When Ru₄Cu₃Al₃ (Cm) (-0.8% biaxial strain in the (001) plane) is calculated with r2SCAN, the longest Ru–X distance (X = first-shell neighbor) is 2.867 Å and the out-of-plane strain normal to (001) is 1.063 %.
We ran r2SCAN+rVV10 on NbFe₂ (Fd3̄m) (on the lattice of LuFe2) and found that its theoretical bandgap energy is 0.00 eV.
We ran LDA on Au₆InSn (Cmmm) and found that its electronic DOS in a window of about ±0.2 eV centered on the Fermi energy is 0.330 states/eV per atom.
We ran r2SCAN+rVV10 on C₁₆H₈O₃ (P2₁2₁2₁) and found that its mean atomic volume is 9.7 A^3/atom.
When In3GaAlSb5 (Imm2) is calculated with PET-MAD-S 1.6 (machine-learned potential), the isotropic shear modulus μ (Hill approximation) is 23.21 GPa, the aggregate Young's modulus Y (VRH) is 59.38 GPa, the VRH Poisson's ratio is 0.279, the H_V (empirical estimate) is 3.505 GPa, the longitudinal sound speed in the polycrystalline material is 3.764 km/s and the polycrystalline transverse sound velocity is 2.083 km/s.
When Fe4PtPd3 (P4/mmm) (on the lattice of Fe4CoPd3) is calculated with PBEsol+DMFT, the theoretical bandgap energy is 0.00 eV.
We ran HSE06 on Ca3P2 (P63/mmc) and found that its theoretical bandgap energy is 2.32 eV.
We ran SCAN+rVV10 on UAgSi (P63/mmc) and found that its magnetization M is 0.96 μB per atom.
We ran PBEsol on H₈N₂ClF (F4̄3m) (at 2.5 GPa) and found that its electron effective mass m* is 0.43 m₀.
When CrIr₂Zn (P4/mmm) is calculated with PBEsol, the theoretical bandgap energy is 0.00 eV.
When Nb₅Sn₃C (P6₃/mcm) is calculated with MS0 (remark: doubtful: it includes the strain energy of another functional's geometry), the E_f is -0.32 eV atom⁻¹.
We ran LDA on TaFeGa₅ (P4/mmm) and found that its mean atomic volume is 14.7 A^3/atom.
When ScRhInAl4 (P4/mmm) is calculated with HSE06, the lowest zone-center optical phonon frequency (negative if imaginary) is 117.0 cm⁻¹.
When Mg₂Ti₄CN (P3̄m1) is calculated with PBEsol, the E_f is -0.78 eV atom⁻¹.
When MoTi₅ZrN₇ (R3m) is calculated with SevenNet-l3i5 (machine-learned potential), the bulk modulus B is 282 GPa.
We ran PBEsol on Mn₄NiAl₅ (P4/mmm) (+2% biaxial strain in the (100) plane) and found that its electronic DOS in a window of about ±0.2 eV centered on the Fermi energy is 0.509 states/eV per atom, its spin polarization near the Fermi level is -33.15 %, its highest spin magnetic moment among all atomic sites is 2.305 μB, its strain energy E_s is 7.916 meV per atom and its average in-plane stress (σ_xx + σ_yy)/2 (tensile > 0) is 5.102 GPa.